Relaxed structures from a DFT study of an O vacancy near the interface of orthorhombic HfO2(100) on amorphous SiO2

They can include metastable forms and reference structures, such as a clean host or a free molecule. Learned potentials proposed many of the starting structures, and made any amorphous part.

A reaction's end (H2Hf50O173Si37), relaxed in r2SCAN:
262
Lattice="11.2608 0 0 0.0512 11.2991 0 0 0 25.829" pbc="T T T"
O 9.634 8.008 0.025
O 11.158 10.25 0.036
O 6.691 1.117 0.136
O 2.863 6.041 0.127
O 4.923 7.667 0.209
O 9.259 1.94 0.297
O 0.336 6.794 0.318
O 7.231 8.867 0.287
O 4.832 4.159 0.426
O 2.447 10.949 0.379
Hf 2.402 1.87 0.927
Hf 1.087 4.981 0.936
Hf 9.068 4.147 0.957
Hf 3.545 9.323 1.075
Hf 11.249 8.604 1.192
Hf 6.801 10.724 1.24
Hf 4.605 5.903 1.272
Hf 10.419 0.642 1.428
Hf 5.869 2.82 1.359
Hf 8.191 7.406 1.418
O 8.75 10.732 1.743
O 4.219 1.611 1.771
O 10.866 3.714 1.832
O 6.543 6.201 1.869
O 1.856 8.444 1.88
O 0.949 1.116 2.438
O 7.671 3.344 2.422
O 2.019 3.42 2.415
O 5.32 10.075 2.381
O 3.211 5.591 2.646
O 8.856 5.613 2.577
O 4.154 7.902 2.638
O 9.895 7.925 2.561
O 6.463 1.04 2.717
O 10.994 10.219 2.669
O 0.722 6.132 2.941
O 5.291 4.004 3.042
O 7.484 8.642 3.009
O 3.019 10.69 3.017
O 9.768 1.644 3.112
Hf 4.593 0.535 3.593
Hf 0.267 2.865 3.601
Hf 7.03 5.12 3.642
Hf 2.418 7.323 3.605
Hf 9.242 9.684 3.711
Hf 7.919 1.835 4.012
Hf 3.419 4.083 4.006
Hf 10.271 6.303 4.014
Hf 5.633 8.581 3.955
Hf 1.263 10.863 3.969
O 3.477 1.983 4.446
O 10.299 4.239 4.511
O 5.796 6.517 4.474
O 1.242 8.769 4.491
O 8.063 11.077 4.519
O 0.508 1.311 5.009
O 9.529 8.102 5.049
O 5.046 10.341 5.005
O 7.269 3.582 5.052
O 2.737 5.829 5.106
O 1.668 3.562 5.206
O 8.434 5.83 5.199
O 3.921 8.075 5.236
O 10.674 10.364 5.245
O 6.149 1.32 5.298
O 4.646 4.267 5.721
O 0.17 6.529 5.727
O 6.912 8.809 5.687
O 2.453 11.065 5.713
O 9.121 2.041 5.757
Hf 2.297 1.819 6.261
Hf 9.071 4.096 6.279
Hf 4.555 6.347 6.263
Hf 0.074 8.624 6.254
Hf 6.826 10.879 6.264
Hf 10.324 0.653 6.596
Hf 5.837 2.893 6.647
Hf 1.361 5.135 6.648
Hf 8.085 7.423 6.582
Hf 3.64 9.664 6.597
O 6.398 6.217 7.101
O 1.914 8.537 7.122
O 4.114 1.748 7.17
O 10.898 3.972 7.157
O 8.642 10.8 7.152
O 0.836 1.151 7.576
O 9.869 7.949 7.626
O 5.397 10.223 7.632
O 7.615 3.445 7.702
O 3.15 5.658 7.679
O 8.749 5.684 7.819
O 4.27 7.962 7.835
O 11.003 10.192 7.798
O 6.509 1.172 7.936
O 1.99 3.394 7.908
O 0.77 6.252 8.343
O 7.502 8.541 8.331
O 9.745 1.749 8.422
O 5.242 3.95 8.42
O 3.073 10.791 8.366
Hf 4.734 0.661 8.93
Hf 0.189 2.894 8.929
Hf 6.925 5.216 8.892
Hf 2.505 7.423 8.859
Hf 9.194 9.722 8.857
Hf 1.226 10.804 9.129
Hf 10.173 6.418 9.166
Hf 7.905 1.939 9.326
Hf 3.416 4.046 9.331
Hf 5.682 8.689 9.275
O 1.21 8.747 9.64
O 5.674 6.589 9.671
O 10.271 4.343 9.808
O 8.227 11.228 9.929
O 3.521 1.967 9.964
O 0.64 1.239 10.087
O 2.722 5.839 10.238
O 9.563 8.159 10.213
O 5.147 10.453 10.222
O 10.667 10.365 10.332
O 7.276 3.721 10.389
O 8.381 5.97 10.383
O 3.869 8.192 10.515
O 6.156 1.471 10.58
O 1.6 3.553 10.599
O 4.628 4.307 11.039
O 11.262 6.56 11.003
O 6.969 8.927 10.952
O 9.11 2.215 11.143
O 2.256 10.824 11.109
Hf 4.445 6.406 11.42
Hf 0.131 8.657 11.412
Hf 2.184 1.563 11.488
Hf 9.014 4.279 11.481
Hf 6.718 10.941 11.629
Hf 9.964 0.429 11.658
Hf 1.242 5.284 11.832
Hf 8.21 7.55 11.826
Hf 5.899 3.059 12.074
O 6.36 6.353 12.138
O 1.815 8.221 12.288
Hf 3.335 9.489 12.313
O 10.834 3.999 12.48
O 0.305 1.494 12.588
O 8.452 11.04 12.551
O 3.017 5.819 12.815
O 3.484 1.009 12.935
O 9.882 8.166 12.855
O 10.98 10.302 12.909
O 8.764 5.797 12.984
O 5.183 10.359 13.048
O 6.103 1.272 13.082
O 4.604 7.743 13.148
O 1.934 3.284 13.232
O 7.459 3.796 13.196
Si 0.317 2.892 13.377
O 7.281 8.252 13.535
O 4.57 3.431 13.572
Si 6.084 7.218 13.554
Si 4.81 0.519 13.744
O 0.809 5.848 13.762
Si 10.32 9.268 13.988
Si 7.788 5.139 14.131
O 2.714 9.86 14.188
Si 2.286 6.13 14.31
Si 3.191 3.519 14.366
O 6.45 5.993 14.595
O 11.064 2.72 14.843
O 0.313 8.711 14.825
O 9.165 9.593 15.07
O 2.91 4.894 15.156
O 2.543 7.441 15.197
Si 1.881 8.928 15.197
O 4.8 0.675 15.371
O 2.913 2.367 15.475
O 8.633 4.951 15.494
O 0.38 0.274 15.909
Si 11.063 1.758 16.138
Si 4.164 1.83 16.348
O 9.43 7.326 16.41
O 9.496 1.586 16.506
O 5.153 3.123 16.541
Si 9.138 8.921 16.557
Si 9.379 5.744 16.71
O 1.767 9.532 16.725
O 10.787 4.99 16.987
Si 0.501 10.468 17.123
O 0.564 2.61 17.292
O 7.695 9.128 17.318
O 7.581 3.092 17.427
O 10.364 9.644 17.352
Si 8.929 2.325 17.846
Si 6.098 3.57 17.779
O 3.736 1.371 17.852
Si 10.862 3.712 18.028
O 6.128 5.157 18.157
O 8.683 5.515 18.155
O 0.616 0.081 18.463
O 8.508 1.115 18.827
Si 7.025 8.898 18.802
Si 7.364 5.812 19.021
O 5.6 2.731 19.07
O 5.41 8.912 19.107
Si 4.3 1.808 19.328
O 7.402 7.398 19.253
O 0.278 4.166 19.417
O 1.05 6.731 19.616
O 7.627 10.059 19.741
O 0.877 9.34 19.838
Si 8.517 0.037 20.01
Si 0.339 10.835 19.953
O 4.762 0.488 20.113
Si 0.933 5.286 20.35
O 3.133 8.231 20.349
O 10.041 10.79 20.286
O 3.321 2.596 20.365
O 7.445 5.074 20.456
Si 1.537 8.037 20.451
Si 4.689 8.582 20.543
O 2.433 4.948 20.814
O 0.972 0.432 21.096
O 4.967 4.49 21.102
O 8.026 0.812 21.312
O 5.383 7.344 21.323
Si 3.503 3.894 21.355
O 4.886 9.771 21.627
Si 4.661 0.062 21.677
H 10.011 3.233 21.711
Si 6.474 4.587 21.659
O 0.067 5.45 21.712
H 10.078 2.497 21.772
O 0.935 7.907 21.957
O 6.987 3.146 22.144
O 3.251 0.424 22.317
Si 7.185 1.579 22.412
Si 1.683 0.66 22.516
O 5.77 0.823 22.57
Si 0.386 6.62 22.792
O 6.442 5.643 22.897
Si 5.501 6.969 22.896
O 3.369 3.691 22.969
O 1.4 2.144 23.101
O 4.063 6.743 23.588
O 1.227 10.896 23.642
O 10.313 6.807 23.674
O 6.222 8.168 23.746
O 8.072 1.471 23.765
O 1.59 6.273 23.797
Si 2.512 2.868 24.082
Si 2.804 6.993 24.614
O 3.316 1.764 24.924
O 2.638 8.516 25.131
Si 5.876 8.687 25.222
Si 1.142 11.088 25.228
Si 7.889 1.968 25.259
Si 10.129 6.463 25.259
O 1.865 3.604 25.441
O 10.626 4.812 25.498
O 7.398 3.465 25.625
O 5.201 10.118 25.581
O 0.582 1.26 25.742
O 8.586 5.916 25.808

A reaction's end (H2Hf50O173Si37), relaxed in r2SCAN:
262
Lattice="11.2608 0 0 0.0512 11.2991 0 0 0 25.829" pbc="T T T"
O 11.151 10.221 0.009
O 6.699 1.07 0.128
O 2.894 6.003 0.144
O 4.955 7.635 0.222
O 9.267 1.882 0.271
O 0.372 6.757 0.275
O 7.257 8.847 0.267
O 4.874 4.141 0.395
O 2.441 10.894 0.355
Hf 9.082 4.096 0.928
Hf 2.394 1.827 0.954
Hf 1.107 4.965 0.98
Hf 3.541 9.264 1.046
Hf 11.246 8.562 1.149
Hf 6.795 10.685 1.25
Hf 5.874 2.781 1.33
Hf 4.618 5.858 1.29
Hf 10.417 0.602 1.428
Hf 8.206 7.356 1.361
O 8.747 10.698 1.741
O 4.219 1.592 1.782
O 10.867 3.671 1.836
O 6.566 6.17 1.846
O 1.847 8.405 1.857
O 0.935 1.074 2.449
O 7.659 3.307 2.396
O 5.304 10.036 2.383
O 2.008 3.366 2.451
O 8.862 5.569 2.55
O 9.884 7.89 2.511
O 3.17 5.546 2.624
O 4.144 7.856 2.628
O 6.453 1.002 2.713
O 10.99 10.172 2.652
O 0.701 6.104 2.927
O 5.272 4.007 3.005
O 7.476 8.601 2.979
O 3.003 10.667 3.016
O 9.752 1.606 3.106
Hf 4.579 0.498 3.592
Hf 0.248 2.826 3.609
Hf 7.029 5.087 3.619
Hf 2.407 7.291 3.596
Hf 9.225 9.646 3.686
Hf 5.628 8.544 3.942
Hf 7.905 1.795 4.004
Hf 3.406 4.047 4.002
Hf 10.25 6.269 3.998
Hf 1.246 10.823 3.966
O 3.473 1.95 4.457
O 10.283 4.209 4.509
O 5.783 6.479 4.455
O 1.228 8.73 4.481
O 8.047 11.035 4.511
O 0.488 1.272 5.016
O 7.25 3.546 5.032
O 9.513 8.061 5.021
O 5.029 10.302 5.004
O 2.719 5.793 5.091
O 1.653 3.524 5.213
O 8.414 5.796 5.183
O 3.906 8.04 5.226
O 10.653 10.326 5.237
O 6.135 1.282 5.3
O 9.103 2.006 5.749
O 4.633 4.235 5.714
O 0.15 6.494 5.716
O 6.897 8.774 5.674
O 2.432 11.03 5.715
Hf 0.052 8.588 6.244
Hf 2.273 1.782 6.264
Hf 9.044 4.061 6.271
Hf 4.531 6.312 6.254
Hf 6.8 10.84 6.26
Hf 10.302 0.616 6.593
Hf 5.81 2.855 6.646
Hf 1.335 5.101 6.643
Hf 8.063 7.385 6.571
Hf 3.616 9.625 6.595
O 6.373 6.189 7.093
O 1.889 8.498 7.113
O 8.616 10.772 7.147
O 4.085 1.718 7.177
O 10.87 3.939 7.154
O 0.809 1.12 7.588
O 9.839 7.918 7.612
O 5.37 10.19 7.634
O 7.582 3.413 7.692
O 3.121 5.627 7.668
O 8.725 5.648 7.806
O 4.241 7.927 7.832
O 10.975 10.159 7.795
O 6.469 1.141 7.945
O 1.957 3.364 7.915
O 0.738 6.221 8.337
O 7.472 8.506 8.323
O 9.709 1.721 8.414
O 5.208 3.92 8.417
O 3.039 10.755 8.366
Hf 4.691 0.628 8.94
Hf 0.153 2.861 8.927
Hf 6.892 5.186 8.885
Hf 2.473 7.386 8.856
Hf 9.16 9.693 8.852
Hf 1.19 10.778 9.134
Hf 10.141 6.389 9.158
Hf 7.869 1.903 9.325
Hf 3.386 4.009 9.335
Hf 5.652 8.657 9.273
O 1.18 8.717 9.636
O 5.64 6.556 9.669
O 10.246 4.317 9.808
O 8.184 11.195 9.921
O 3.468 1.932 9.969
O 0.572 1.209 10.11
O 2.684 5.799 10.236
O 9.531 8.128 10.205
O 5.097 10.418 10.234
O 10.628 10.331 10.328
O 7.236 3.69 10.384
O 8.343 5.944 10.36
O 3.837 8.153 10.511
O 6.118 1.44 10.603
O 1.556 3.516 10.611
O 6.933 8.905 10.947
O 4.597 4.272 11.042
O 11.222 6.528 11.004
O 9.076 2.186 11.129
O 2.21 10.807 11.102
Hf 4.408 6.367 11.426
Hf 0.097 8.626 11.411
Hf 2.117 1.553 11.504
Hf 8.976 4.25 11.461
Hf 6.678 10.915 11.642
Hf 9.938 0.408 11.653
Hf 1.187 5.239 11.844
Hf 8.177 7.526 11.813
Hf 5.86 3.031 12.097
O 6.33 6.316 12.136
O 1.787 8.197 12.275
Hf 3.309 9.466 12.267
O 10.761 3.966 12.517
O 8.417 11.03 12.549
O 0.238 1.474 12.639
O 2.965 5.783 12.814
O 3.435 0.999 12.923
O 8.739 5.781 12.939
O 9.835 8.162 12.861
O 10.956 10.282 12.896
O 5.135 10.339 13.048
O 6.049 1.25 13.117
O 7.441 3.771 13.202
O 4.577 7.696 13.153
O 1.835 3.279 13.255
Si 0.22 2.865 13.447
O 7.25 8.227 13.525
O 4.492 3.411 13.564
Si 6.063 7.18 13.554
Si 4.742 0.492 13.753
O 0.755 5.844 13.76
Si 10.287 9.268 13.986
Si 7.804 5.122 14.114
O 2.684 9.849 14.138
Si 2.236 6.114 14.307
Si 3.114 3.497 14.363
O 6.467 5.964 14.6
O 0.284 8.707 14.816
O 10.913 2.706 14.913
O 9.166 9.648 15.093
O 2.84 4.87 15.164
O 2.51 7.432 15.177
Si 1.858 8.923 15.155
O 4.683 0.642 15.383
O 2.771 2.31 15.418
O 8.735 4.967 15.423
O 0.359 0.41 16.034
Si 4 1.797 16.331
Si 11.071 1.901 16.318
O 9.406 7.39 16.41
O 4.933 3.138 16.456
Si 9.446 5.793 16.636
Si 9.166 8.989 16.59
O 1.786 9.572 16.66
O 10.948 5.236 16.891
O 9.623 1.737 16.988
Si 0.562 10.515 17.142
O 7.368 2.891 17.191
O 0.714 2.823 17.289
O 7.751 9.211 17.391
O 10.417 9.698 17.371
Si 5.96 3.529 17.635
O 3.575 1.408 17.855
Si 8.433 2.022 18.027
Si 0.177 4.166 18.03
O 6.116 5.099 17.996
O 8.687 5.445 18.015
O 0.865 0.009 18.514
O 7.818 0.614 18.561
H 10.347 3.839 18.93
Si 7.355 5.734 18.855
Si 7.092 8.876 18.859
O 5.476 2.766 18.973
O 1.354 4.732 18.967
O 7.242 7.303 19.083
H 8.839 2.74 19.233
O 5.514 9.152 19.225
Si 4.162 1.893 19.314
O 1.625 7.179 19.712
Si 8.421 11.253 19.942
O 9.961 0.088 19.99
O 7.948 9.712 19.961
Si 0.307 11.043 19.985
O 4.626 0.595 20.131
O 7.492 5.046 20.302
Si 1.533 5.664 20.254
O 0.534 9.485 20.255
O 3.245 2.747 20.376
O 3.157 9.08 20.604
Si 1.665 8.452 20.703
Si 4.778 8.958 20.678
O 2.912 5.275 20.979
O 0.96 0.634 21.119
O 7.839 0.789 21.202
O 5.213 4.182 21.238
O 5.202 7.543 21.347
Si 3.656 3.934 21.447
O 0.394 5.614 21.436
Si 6.699 4.6 21.631
Si 4.698 0.302 21.728
O 5.27 10.078 21.754
O 7.459 3.291 22.191
O 1.169 7.991 22.18
O 3.252 0.456 22.374
Si 7.257 1.703 22.37
Si 1.684 0.741 22.547
O 5.69 1.318 22.506
O 6.57 5.795 22.721
Si 0.545 6.589 22.745
Si 5.513 7.022 22.852
O 3.413 3.699 23.037
O 1.411 2.204 23.178
O 4.154 6.642 23.626
O 10.423 6.649 23.587
O 1.204 10.932 23.619
O 8.073 1.364 23.735
O 6.222 8.197 23.735
O 1.678 6.128 23.791
Si 2.557 2.879 24.145
Si 2.86 6.909 24.605
O 3.34 1.742 24.963
O 2.682 8.444 25.093
Si 7.899 1.901 25.228
Si 10.181 6.393 25.196
Si 5.886 8.667 25.224
Si 1.133 11.071 25.213
O 1.91 3.577 25.518
O 10.664 4.756 25.505
O 7.418 3.405 25.579
O 5.203 10.09 25.593
O 0.586 1.235 25.757
O 8.619 5.86 25.759
O 9.664 7.943 25.768

A reaction's end (H2Hf50O173Si37), relaxed in HSE06:
262
Lattice="11.2608 0 0 0.0512 11.2991 0 0 0 25.829" pbc="T T T"
O 9.643 7.996 0.033
O 11.172 10.234 0.047
O 2.87 6.028 0.122
O 6.706 1.108 0.15
O 4.936 7.66 0.212
O 9.268 1.935 0.29
O 0.344 6.788 0.317
O 7.24 8.862 0.279
O 4.854 4.162 0.428
O 2.454 10.943 0.382
Hf 2.4 1.856 0.929
Hf 1.093 4.977 0.94
Hf 9.074 4.141 0.957
Hf 3.553 9.316 1.08
Hf 11.255 8.588 1.202
Hf 6.807 10.71 1.249
Hf 4.611 5.898 1.275
Hf 10.421 0.629 1.426
Hf 5.876 2.816 1.361
Hf 8.193 7.399 1.416
O 8.754 10.732 1.749
O 4.219 1.621 1.777
O 10.869 3.727 1.841
O 6.546 6.205 1.879
O 1.862 8.451 1.889
O 0.943 1.113 2.437
O 7.671 3.345 2.424
O 2.015 3.413 2.416
O 5.316 10.075 2.387
O 3.204 5.587 2.64
O 8.852 5.613 2.58
O 4.156 7.897 2.638
O 9.888 7.924 2.565
O 6.461 1.037 2.719
O 10.993 10.214 2.672
O 0.721 6.148 2.938
O 5.293 4.016 3.036
O 7.482 8.659 2.994
O 3.02 10.701 3.017
O 9.771 1.647 3.103
Hf 4.592 0.532 3.592
Hf 0.264 2.858 3.599
Hf 7.031 5.116 3.643
Hf 2.419 7.318 3.605
Hf 9.242 9.679 3.711
Hf 7.923 1.83 4.013
Hf 3.421 4.079 4.003
Hf 10.271 6.298 4.015
Hf 5.635 8.578 3.957
Hf 1.264 10.857 3.97
O 3.49 1.988 4.452
O 10.309 4.243 4.516
O 5.808 6.523 4.48
O 1.254 8.772 4.497
O 8.076 11.081 4.525
O 0.517 1.305 5.008
O 5.054 10.339 5.005
O 7.279 3.579 5.051
O 2.747 5.825 5.102
O 9.537 8.097 5.05
O 1.675 3.558 5.204
O 8.441 5.826 5.201
O 3.932 8.073 5.237
O 10.681 10.36 5.245
O 6.163 1.318 5.302
O 9.134 2.045 5.748
O 4.657 4.271 5.712
O 0.181 6.534 5.719
O 6.927 8.815 5.675
O 2.464 11.069 5.706
Hf 2.299 1.814 6.257
Hf 9.074 4.092 6.278
Hf 4.559 6.342 6.261
Hf 0.078 8.619 6.253
Hf 6.831 10.874 6.262
Hf 10.325 0.65 6.596
Hf 5.838 2.89 6.647
Hf 1.363 5.133 6.644
Hf 8.088 7.42 6.582
Hf 3.641 9.662 6.596
O 6.401 6.226 7.105
O 1.917 8.546 7.126
O 4.116 1.759 7.173
O 10.902 3.983 7.161
O 8.645 10.809 7.159
O 0.834 1.156 7.572
O 9.868 7.95 7.626
O 5.396 10.226 7.626
O 7.614 3.448 7.7
O 3.147 5.664 7.673
O 8.748 5.687 7.817
O 4.268 7.966 7.835
O 11.003 10.195 7.796
O 6.506 1.177 7.937
O 1.989 3.399 7.905
O 0.773 6.261 8.334
O 7.506 8.552 8.32
O 9.749 1.759 8.412
O 5.245 3.961 8.411
O 3.076 10.8 8.357
Hf 4.732 0.659 8.924
Hf 0.191 2.891 8.923
Hf 6.926 5.215 8.888
Hf 2.505 7.422 8.855
Hf 9.199 9.718 8.855
Hf 1.229 10.799 9.129
Hf 10.177 6.411 9.164
Hf 7.908 1.937 9.324
Hf 3.419 4.041 9.328
Hf 5.686 8.689 9.27
O 1.216 8.75 9.641
O 5.683 6.596 9.671
O 10.281 4.346 9.811
O 8.25 11.236 9.937
O 3.531 1.971 9.968
O 0.649 1.238 10.079
O 2.73 5.836 10.233
O 9.569 8.154 10.21
O 5.164 10.455 10.211
O 10.674 10.361 10.329
O 7.284 3.721 10.384
O 8.389 5.966 10.38
O 3.877 8.192 10.511
O 6.168 1.472 10.578
O 1.61 3.551 10.596
O 6.982 8.936 10.94
O 4.64 4.314 11.029
O 11.272 6.559 10.993
O 9.116 2.219 11.133
O 2.267 10.828 11.102
Hf 4.448 6.407 11.412
Hf 0.128 8.653 11.408
Hf 2.182 1.562 11.483
Hf 9.018 4.277 11.478
Hf 6.718 10.943 11.628
Hf 9.954 0.428 11.65
Hf 1.245 5.278 11.829
Hf 8.207 7.549 11.819
Hf 5.9 3.06 12.066
O 6.363 6.361 12.134
O 1.813 8.226 12.282
Hf 3.33 9.484 12.314
O 10.836 3.998 12.482
O 0.302 1.497 12.576
O 8.445 11.06 12.554
O 3.017 5.821 12.807
O 9.878 8.166 12.849
O 3.474 1.013 12.937
O 10.964 10.3 12.902
O 8.761 5.799 12.977
O 5.174 10.37 13.038
O 6.091 1.276 13.074
O 4.605 7.743 13.139
O 1.929 3.284 13.233
O 7.455 3.806 13.187
Si 0.315 2.888 13.375
Si 6.085 7.225 13.545
O 7.277 8.258 13.521
O 4.561 3.43 13.555
Si 4.801 0.526 13.738
O 0.816 5.843 13.753
Si 10.314 9.265 13.983
Si 7.783 5.148 14.121
O 2.714 9.853 14.188
Si 2.288 6.13 14.3
Si 3.192 3.522 14.357
O 6.447 6.002 14.585
O 11.059 2.703 14.837
O 0.31 8.717 14.817
O 2.917 4.898 15.145
O 9.162 9.583 15.069
O 2.534 7.439 15.19
Si 1.875 8.926 15.192
O 4.798 0.679 15.363
O 2.919 2.377 15.47
O 8.62 4.966 15.487
O 0.37 0.279 15.925
Si 11.049 1.76 16.143
Si 4.165 1.833 16.339
O 9.426 7.327 16.419
O 9.483 1.593 16.505
O 5.154 3.121 16.535
Si 9.137 8.92 16.558
Si 9.365 5.747 16.709
O 1.76 9.531 16.716
O 10.768 4.991 16.988
Si 0.499 10.465 17.125
O 0.542 2.616 17.295
O 7.697 9.129 17.321
O 10.363 9.642 17.346
O 7.569 3.088 17.437
O 3.733 1.373 17.839
Si 8.919 2.327 17.846
Si 6.088 3.571 17.777
Si 10.841 3.717 18.029
O 8.665 5.514 18.149
O 6.116 5.157 18.152
O 0.619 0.068 18.47
O 8.517 1.121 18.835
Si 7.025 8.901 18.801
Si 7.349 5.814 19.016
O 5.579 2.737 19.063
O 5.411 8.915 19.107
O 7.392 7.398 19.247
Si 4.286 1.808 19.315
O 0.244 4.172 19.423
O 1.056 6.722 19.613
O 7.626 10.065 19.736
O 0.856 9.32 19.827
Si 8.519 0.039 20.012
Si 0.334 10.818 19.955
O 4.744 0.489 20.099
Si 0.925 5.282 20.348
O 3.126 8.243 20.336
O 10.037 10.784 20.285
O 3.31 2.59 20.355
O 7.422 5.077 20.448
Si 1.534 8.031 20.442
Si 4.681 8.588 20.536
O 2.423 4.929 20.797
O 0.97 0.394 21.108
O 4.954 4.472 21.125
O 8.037 0.818 21.314
O 5.364 7.352 21.326
Si 3.486 3.879 21.352
O 4.879 9.779 21.613
Si 4.655 0.068 21.662
Si 6.466 4.586 21.659
O 0.074 5.457 21.714
H 9.903 3.283 21.855
O 0.935 7.907 21.948
H 10.168 2.64 22.119
O 6.997 3.152 22.141
O 3.251 0.424 22.314
Si 7.187 1.584 22.405
Si 1.682 0.633 22.523
O 5.768 0.834 22.541
Si 0.391 6.627 22.792
O 6.441 5.652 22.886
Si 5.498 6.975 22.895
O 3.327 3.673 22.96
O 1.379 2.111 23.112
O 4.071 6.742 23.598
O 10.321 6.803 23.679
O 6.218 8.172 23.744
O 1.241 10.869 23.652
O 8.055 1.465 23.767
O 1.598 6.294 23.794
Si 2.489 2.849 24.083
Si 2.813 6.991 24.62
O 3.305 1.759 24.925
O 2.655 8.508 25.145
Si 5.882 8.681 25.223
Si 1.15 11.072 25.234
Si 7.894 1.959 25.262
Si 10.138 6.457 25.263
O 1.854 3.587 25.444
O 10.63 4.812 25.506
O 7.406 3.453 25.632
O 5.211 10.108 25.594
O 0.584 1.24 25.743
O 8.597 5.91 25.814
